Computed values

Crystal & Space group & Case & Method & Remark & CQ(¹²¹Sb) [MHz] & Local spin population from Voronoi analysis [electrons] \\
\hline
tetragonal rutile SnO2 & - & Sb replacing Sn next to N replacing O (Sb(Sn)–N(O)), charge +1, spin 1/2, about Cs symmetry, nucleus: Sb with 5 O at 1.98 to 2.01 Å and 1 N at 2.07 Å, part of the defect, 2.07 Å from the atom with the most spin & DD-PBE0 on HSE06 geometries & - & 125 & -0.006 \\
Ga1 P1 & - & Sb replacing Ga (Sb(Ga)), charge -1, spin 1/2, about C3v symmetry, nucleus: Sb with 3 P at 2.59 Å, part of the defect and with the most spin & r2SCAN on HSE06 geometries & - & 385 & 0.326 \\
hexagonal La2O3 & P-3m1 & Sb on La's site, charge +1, spin 1/2, about C3v symmetry, nucleus: Sb with 4 O at 1.99 Å, part of the defect and with the most spin & DD-PBE0 on HSE06 geometries & this charge is never the stable one & 121 & 0.370 \\